Simulation summary

- amorphous SiO2 with 1.4 free OH per nm², etch step (*O)SiF3 + HF(g) + NH3(g) → *OH + NH3(g) + SiF4(g) (HF breaking the last Si-O back bond, with NH3 as the proton's relay; once the site has reacted with 2 HF), at the Si that starts bonded to F at 1.56, F at 1.57, F at 1.58 and O at 1.59 Å, whose 1.59 Å bond breaks, 1.45 nm² cell: rev-vdW-DF2//r2SCAN+rVV10 (remark: r2SCAN+rVV10 missed its lab check on barriers; a barrierless path may exist; a higher saddle may lie on the way; one patch of a glass that a learned potential made; one site of one small amorphous model; the saddle covers only a later part of the step; the surface is metastable, as it has a lower form) ΔE‡ relative to the initial state of the path 0.49 eV, transition state energy ETS referenced to the free reactants -1.04 eV, overall activation energy (maximum energy rise from any state to any later state, desorption included) 1.56 eV